Calculated properties

formula	space group	system	theory	remark	result
NO/Rh(111) precovered with hfac at a density of 1.3 nm⁻²	-	1.57 nm² cell, hfac: hexafluoroacetylacetonate	rev-vdW-DF2	this method missed its lab check on clean surfaces; the clean surface's cell may differ in width	adsorption energy relative to that on the clean surface (positive = destabilized) 0.03 eV
cubic Mo3Si	#223	Fe incorporated on the Mo sublattice (FeMo)	PBEsol on r2SCAN geometries	-	μ(Fe) 1.33 Bohr magnetons
near-interface O vacancy in polar-face SiO2/4H-SiC interface model 3	-	C-face (000-1) 4H-SiC/a-SiO2 interface 2, site 5.2 Å into the SiO2, bonded to 2 Si	TASK	one site in one model; not converged with the cell's size; the same calculation in HSE06 missed its lab check	thermodynamic charge-state transition energy (+2/0) measured from the valence band top of 4H-SiC 0.26 eV
bare Cu2O(111)	-	Si atom (in C6H16NSi; bonded to 2 H and N, and to O and Cu of the surface) of reacted SiH3(NiPr2) (split into C6H16NSi (on Cu and O) and H (on Cu)), coverage 0.81 per nm²	HSE06 ΔSCF on r2SCAN+rVV10 geometries	not checked against measurements; another termination may be more stable; the surface is metastable, as it has a lower form; includes a rearrangement of the slab; other products may be lower	ΔBE(Si 2p3/2) vs. Si bonded to 3 H and N in SiH3(NiPr2)(g) 0.43 eV
the reaction AlF* → Al* + F* on Al-terminated D023-ZrAl3(110)	-	-	RPBE//rev-vdW-DF2	-	reaction barrier measured from the adsorbed reactant 0.35 eV; E_TS − E(gas-phase reactant) -1.16 eV
amorphous 3:1:1 indium-gallium-zinc oxide	-	O atom (bonded to 2 In and 1 Zn; 3.82 Å from the defect) at an O vacancy (charge 0; the missing O was bonded to 3 In and 1 Zn; nearest metals In at 2.0 Å, In at 2.1 Å, Zn at 2.5 Å, In at 2.7 Å and Zn at 2.9 Å)	r²SCAN	such values missed their lab check; a learned potential made the glass; it may ionize in a larger cell	oxygen-17 quadrupolar coupling C_Q 6.02 MHz; asymmetry η_Q of the quadrupole coupling tensor 0.14
alpha-Al2O3	-	complex of an Al monovacancy and Hf incorporated on the Al sublattice (VAl–HfAl), charge -1, spin 1/2, about C1 symmetry, nucleus: O with 4 Al at 1.86 to 2.02 Å, 2.5 Å from the atom with the most spin	r2SCAN on HSE06 geometries	the sign means little, as η is near 1	electric quadrupole interaction constant eQV_zz/h of O-17 0.86 MHz
Ge(110):H	-	reaction H* + H* → H2(g) (recombinative desorption) at two top atoms that face each other across a trough (Ge-H and Sn-H), A = 1.36 nm² per surface cell	HSE06-D3(BJ)//r2SCAN+rVV10	not checked against measurements	reaction energy with products at infinite separation 1.44 eV; reaction energy to the adsorbed products, before desorption 1.36 eV; energy of desorption of the gaseous product 0.08 eV
reaction Mo((CH3)3CN)2Cl2(g) + chd(g) → Mo(s) + C6H6(g) + 2 CH3C(CH2)CH3(g) + H2(g) + N2(g) + 2 HCl(g)	-	chd: 1,3-cyclohexadiene	rev-vdW-DF2	this method missed its lab check, putting depositions too far uphill	electronic energy of reaction 2.75 eV; free energy change of the reaction at 200 °C, 1 bar of each gas -1.25 eV; free energy change of the reaction at 300 °C, 1 bar of each gas -1.96 eV; free energy change of the reaction at 400 °C, 1 bar of each gas -2.67 eV
beta-Ga2O3	#12	complex of S incorporated on the O sublattice and Mg incorporated on the Ga sublattice (SO–MgGa), charge +1, on the Ga site with 6 O at 1.94 to 2.07 Å and the O site with 3 Ga at 1.84 to 1.94 Å, atom: O with 1 S at 1.70 Å and 2 Ga at 1.96 to 2.18 Å, 1.7 Å from the defect	PBEsol ΔSCF on r2SCAN geometries	such values missed their lab check	O 1s binding energy shift with respect to the corresponding site in the pristine bulk 2.07 eV; O 1s XPS chemical shift vs. the mean of all oxygen sites in the defect-free crystal 1.86 eV
interstitial H near the interface of ZrO2/SiO2 on Si(001)	-	0.7 Å into the amorphous SiO2 from interface 2, the first interface of SiO2 with ZrO2, bonded to 1 O at charge +1, bonded to 2 Zr at charge -1	HISS	one site in one model; one charge is only metastable; the H stays a proton, with its electrons on the stack's own atoms; its depth differs with its charge; the same calculation in HSE06 missed its lab check	Fermi energy relative to the Si VBM at which charge states 0 and -1 are equally stable -0.08 eV
β-Si3N4	-	complex of C incorporated on the Si sublattice and B incorporated on the Si sublattice (CSi–BSi), spin-polarized, total moment 1 μB at charge state -2 and 0 μB at charge state -3	HISS + one-dimensional multiphonon theory with HSE06 coupling	the pair isn't bound at some charges; one vibration describes it poorly; from an extrapolated curve; other routes probably dominate; such values missed their lab check badly, and real capture can be far faster	hole capture cross section by direct multiphonon emission at room temperature for the defect in charge state -3 5e-21 cm²
substitutional zinc on an tantalum site in a-Ta50Si20N30	-	sample mean, one value per site	r²SCAN	not checked against measurements; a learned potential made the glass; sites were chosen for an easy hop of the host's atom	binding energy to a neighboring Ta vacancy (positive = attractive) 0.13 eV
Mo_Ti-doped cubic SrTiO3 (Pm-3m) at 12.5% Ti-site occupancy (2.1×10^21 cm^-3)	-	non-SOC calculation, ordered array of neutral impurities, host at its undoped r2SCAN lattice constants	r²SCAN	not checked against measurements; its carriers are neither clearly free nor bound	net magnetic moment per dopant 2 Bohr magnetons; magnetic moment of the molybdenum atom 1.22 Bohr magnetons; spin magnetic moment on the atoms coordinating Mo 0.02 Bohr magnetons
amorphous Ga-Zn mixed oxide with a molar Ga-to-Zn ratio of 5:1	-	O atom (bonded to 1 Ga and 2 Zn; to 2 Ga and 2 Zn without the defect; 2.59 Å from the defect) at an O vacancy with one H 3.9 Å away (charge -1; as H on metal; the missing O was bonded to 2 Ga and 2 Zn; the metals nearest to the vacant site are Ga at 1.4 Å, Ga at 1.7 Å, Ga at 2.1 Å, Ga at 3.0 Å and Ga at 3.6 Å)	HSE06 on r2SCAN geometries	such values missed their lab check; a learned potential made the glass; metals trap two of the electrons	oxygen-17 quadrupolar coupling C_Q 5.24 MHz
the aqueous cleavage of the Si-Si bond of SiH(OH)-Si on an edge of a ten-atom cage cut from silicon and capped with H, as on a (100) face (a cluster model of silicon) by water (helped by H3PO4)	-	3 further explicit waters, etchant at 1 mol/L, associative path	PBE0-D3(BJ)/SMD//B3LYP-D4	this method missed its lab check; the change with temperature is unreliable	log10(k_Eyring/s⁻¹) per bond at 80 °C with 1 mol/L etchant -2.9; log10(k_Eyring/s⁻¹) per bond at 160 °C with 1 mol/L etchant -2.1